Simulation summary

* δ-gallium selenide (P6₃mc), Ga-site Cd (site 2 of 4), 4.17% Cd-doped: r2SCAN+D3(BJ) (remark: doubtful) total magnetic moment per cell 0.125 μB, maximum local spin moment 0.019 μB
* Ga₆PAs₃Sb₂ (C222), neutral vacancy on the Sb sublattice, 24-atom supercell: PBE0-1/3 (remark: doubtful) total magnetic moment per cell 0.500 μB, maximum local spin moment 0.092 μB
* chalcopyrite silver aluminum telluride, Al-site Hf, 1/10 substitution: MVS total magnetic moment per cell 1.004 μB, maximum local spin moment 0.616 μB
* Hf₂Ba₃O₇ (I4/mmm), Hf-site Sc, 1/4 substitution: WC (remark: doubtful) total magnetic moment per cell 1 μB